compound, system, method, remark, quadrupole coupling C_Q of ¹⁷O [MHz]
amorphous oxide with a metal composition of In:Ga:Zn = 1:3:2, "O atom (bonded to 1 In and 2 Zn; to 1 In and 3 Zn without the defect; 3.45 Å from the defect) at an O vacancy holding one H (charge -1; as H on metal; the missing O was bonded to 2 Ga and 1 Zn; nearest metals Zn at 1.2 Å, Ga at 1.8 Å, Ga at 2.2 Å, Zn at 3.1 Å and Zn at 3.6 Å)", HSE06 on r2SCAN geometries, "such values missed their lab check; a learned potential made the glass; metals trap two of the electrons, and in HSE06 such forms are almost never as stable as charge +1; includes a lasting rearrangement of the glass", -6.01
amorphous In-Zn oxide (In:Zn = 2:1), "O atom (bonded to 3 In and 1 Zn at 1.99 to 2.21 Å), defect-free, quenched sample 1", r2SCAN with semicore states, such values missed their lab check; a learned potential made the glass, 1.72